Simulation summary

Compound  Symmetry  System  Functional  Remark  Result
Nb5SnGe2  Fmmm, No. 69  -  SOGGA  -  DOS near EF (about ±0.4 eV) 0.466 states/eV per atom
Mg3Y3Rh2Zn  P31m, No. 157  neutral Mg vacancy defect (VMg), 27 atoms/cell  HISS  -  DOS near EF (about ±0.4 eV) 0.552 states/eV per atom
A15 Mo3Ge  -  Ta substituting for Ge (TaGe), 1/8 substitution  HSE  -  DOS near EF (about ±0.4 eV) 0.428 states/eV per atom
MoP2  Cmc21, No. 36  Ru substituting for Mo (RuMo), 1/12 substitution  r2SCAN+D3(BJ)-ATM  -  DOS near EF (about ±0.4 eV) 0.168 states/eV per atom
Co3Si  P63/mmc, No. 194  Ag substituting for Si (AgSi), 1/6 substitution  HSE  doubtful: the cells may be in different spin or electronic states, so their differences needn't come from the stated change  DOS near EF (about ±0.4 eV) 0.305 states/eV per atom
PdIn2  I4/mcm, No. 140  neutral interstitial Pd (Pd(i)), 24 atoms/cell  r2SCAN+SOC  -  DOS near EF (about ±0.4 eV) 0.392 states/eV per atom
Fe3PtNi8  P2/m, No. 10  neutral Ni vacancy defect (VNi) (site 1 of 5), 24 atoms/cell  r²SCAN  -  DOS near EF (about ±0.4 eV) 0.569 states/eV per atom; spin polarization near the Fermi level -50.78 %; total spin magnetic moment of the cell 30.74 μB; largest atomic spin magnetic moment 3.303 μB
Sr7Pd2Ag2  Imm2, No. 44  -  r²SCAN  -  DOS near EF (about ±0.4 eV) 0.585 states/eV per atom
Ag2Nb2SeS5  Cm, No. 8  -  GGA-PBEsol  -  DOS near EF (about ±0.4 eV) 0.139 states/eV per atom; mixing energy relative to AgNbSe3 and AgNbS3 in the Cmcm structure -0.112 meV/atom
La4Te2SeS  P2/m, No. 10  Cl substituting for Se (ClSe), 1/4 substitution  r²SCAN  doubtful: the average over energy may be far from the value at the Fermi level itself, and can even change the other way  DOS near EF (about ±0.4 eV) 0.543 states/eV per atom
SrCa2Cu2  Cc, No. 9  neutral Cu antisite on the Ca site (CuCa) (3-fold site), 30 atoms/cell  HSE  -  DOS near EF (about ±0.4 eV) 0.524 states/eV per atom
Sr2Mg4InGa3  P-4m2  -  r²SCAN  -  DOS near EF (about ±0.4 eV) 0.496 states/eV per atom
Ba2ScPbO6  Fm-3m, No. 225  neutral C interstitial (C(i)), 30 atoms/cell  HSE  doubtful: the average over energy may be far from the value at the Fermi level itself, and can even change the other way  DOS near EF (about ±0.4 eV) 0.088 states/eV per atom
Hf10Zn4AlGa  Cmmm  -  HSE  -  DOS near EF (about ±0.4 eV) 0.661 states/eV per atom; mixing energy relative to Hf5Zn2Al and Hf5Zn2Ga in the I4/mmm structure 0.334 meV/atom
1T-PdTe2  -  Ir substituting for Pd (IrPd), 11.1% Ir doping  DFT-LDA  -  DOS near EF (about ±0.4 eV) 0.475 states/eV per atom
MgHf4S8  C2/m, No. 12  -  HSEsol  -  DOS near EF (about ±0.4 eV) 0.292 states/eV per atom
TiRh2Fe  C2/m, No. 12  -  GGA-PBEsol  -  DOS near EF (about ±0.4 eV) 1.110 states/eV per atom; spin polarization near the Fermi level -23.46 %; GH 96.61 GPa; aggregate Young's modulus Y (VRH) 250.1 GPa; largest atomic spin magnetic moment 2.222 μB; isotropic Poisson ratio (VRH) 0.294
Mg3Sc4Cu  P4/mmm  -  TM  -  DOS near EF (about ±0.4 eV) 1.016 states/eV per atom
MgV2O4  I41/amd, No. 141  Sn substituting for vanadium (Sn(V)), 1/8 substitution  SCAN+rVV10  not the ground state  DOS near EF (about ±0.4 eV) 0.276 states/eV per atom; spin polarization near the Fermi level 99.98 %; total spin magnetic moment of the cell 15 μB; largest atomic spin magnetic moment 2.100 μB
Ti3ZnO  Cmcm, No. 63  neutral Ti vacancy defect (VTi) (site 2 of 2), 30 atoms/cell  GGA-PBEsol  -  DOS near EF (about ±0.4 eV) 0.755 states/eV per atom
Ti2Pd3Te8Se2  P3m1  Nb substituting for Ti (next to 3 Se and 3 Te), 1 in 6  r2SCAN+D3(BJ)  -  DOS near EF (about ±0.4 eV) 0.569 states/eV per atom
Y2AgZn4Al3  C222, No. 21  Mg substituting for Zn (MgZn) (site 2 of 3), 1/12 substitution  HSE  doubtful  DOS near EF (about ±0.4 eV) 0.313 states/eV per atom
LaAuN  P4/nmm, No. 129  -  r²SCAN  -  DOS near EF (about ±0.4 eV) 0.289 states/eV per atom
PuCl3  P63/m  La substituting for Pu, 1 in 6  r²SCAN  doubtful  DOS near EF (about ±0.4 eV) 0.454 states/eV per atom; spin polarization near the Fermi level 100 %
Sr3Ni3Ga4  R3m, No. 160  neutral O interstitial (O(i)), 30 atoms/cell  HSE12s  doubtful: the average over energy may be far from the value at the Fermi level itself, and can even change the other way  DOS near EF (about ±0.4 eV) 0.325 states/eV per atom
Nb2AsP  Cm  Hf substituting for Nb (site 3 of 6), 8.33% Hf  r²SCAN  -  DOS near EF (about ±0.4 eV) 0.369 states/eV per atom
Co4Pt5  I4/mmm, No. 139  Au substituting for Pt (AuPt) (next to 8 Co and 4 Pt), 1/15 substitution  GGA-PBEsol  -  DOS near EF (about ±0.4 eV) 1.027 states/eV per atom; spin polarization near the Fermi level -43.71 %; largest atomic spin magnetic moment 1.933 μB
Si6GeSn5  Cm, No. 8  Bi substituting for Sn (BiSn) (site 3 of 5), 1/15 substitution  r2SCAN+SOC  -  DOS near EF (about ±0.4 eV) 0.155 states/eV per atom
IrSn  P-3m1  Ti substituting for Sn, 1 in 18  r2SCAN+rVV10  -  DOS near EF (about ±0.4 eV) 0.402 states/eV per atom
AuAg2  P-62m  -  r2SCAN-L  -  DOS near EF (about ±0.4 eV) 0.267 states/eV per atom
1T-PtSe2  P-3m1, No. 164  Al substituting for Pt (AlPt), 1/9 substitution  HSE  -  DOS near EF (about ±0.4 eV) 0.124 states/eV per atom
Nb2W2S3Se5  Pm, No. 6  -  optB86b-vdW  -  DOS near EF (about ±0.4 eV) 0.441 states/eV per atom